Calculated properties

| Formula | Case | Method | Remark | log10 θ<sub>eq</sub> of the intact molecule at 250 °C, neglecting reactions |
|---|---|---|---|---|
| SiOCH model surface of methylated a-SiO<sub>2</sub> (2.8 Si-CH<sub>3</sub>/nm², 1.4 OH/nm²) | tricarbonyl(trimethylenemethane)ruthenium adsorbed on a full inhibitor layer of 1,3-diisopropylimidazol-2-ylidene (bound by IiPr + H* → C9H17N2*; 0.7 per nm²), surface cell area 1.45 nm², p = 10 Pa | transition-state theory on HSE06-D3(BJ)//r²SCAN+rVV10 | not checked against measurements; one patch of a glass that a learned potential made; the slab may have a lower form; with estimated vibrations | -8.4 |
| bare (100) face of TiN | dicarbonyl(methylcyclopentadienyl)(nitrosyl)molybdenum adsorbed on a full inhibitor layer of aniline (bound by aniline → C6H6N* + ½ H2; 4.5 per nm²), surface cell area 1.78 nm², p = 10 Pa | transition-state theory on optB88-vdW//r²SCAN+rVV10 | not checked against measurements; its electronic state is in doubt; with estimated vibrations | -8.8 |
| hydroxylated monoclinic HfO2(-111), with 2.3 terminal OH and 2.3 bridging OH per nm² | butanethiol adsorbed, 1.31 nm² cell, gas at 10 Pa | transition-state theory on r²SCAN+rVV10 | not checked against measurements | -2.5 |
| pristine W(110) | tetrakis(dimethylamido)hafnium adsorbed on a full inhibitor layer of (3-aminopropyl)triethoxysilane (bound by APTES → SiC7H18NO2* + C2H5O*; 1.3 per nm²), less one molecule per cell,, surface cell area 1.48 nm², p = 10 Pa | transition-state theory on r²SCAN+rVV10 | not checked against measurements; the inhibitors move aside, over an unknown barrier; with estimated vibrations | 0.0 |